PBEsol predicts that MnPdFe₂ [P3m1] (remark: not the ground state; doubtful) has a mean density of states in a window of roughly ±0.2 eV centred on E_F of 1.207 states/eV per atom, an average v_F of 2.723 10⁵ m/s, a spin polarization P close to the Fermi level of -10.03 % and a maximum local spin moment of 2.247 μB.